DFT results

orthorhombic HgAuSCl (Pbcm, no. 57) / DFT-HSE06 / calculated minimum direct band gap: 3.00 eV
MgMn(CO3)2 (R-3) / r²SCAN+U / mass density: 3.38 g/cc / energy relative to competing phases: -1 meV atom⁻¹